We ran r²SCAN on Co$_{2}$HfAl intermetallic [Fm-3m] and found that its ΔE$_{f}$ is -0.57 eV/atom. When AgCo$_{3}$GeO$_{8}$ [R-3m] is calculated with r²SCAN, the ΔE$_{f}$ is -1.17 eV/atom. When AgPb7Al16Se16S16 [P2] is calculated with HSEsol, the ΔE$_{f}$ is -0.95 eV/atom. We ran HSE06 on AgGe(NH$_{3}$)I$_{3}$ [Cc] and found that its ΔE$_{f}$ is -0.37 eV/atom.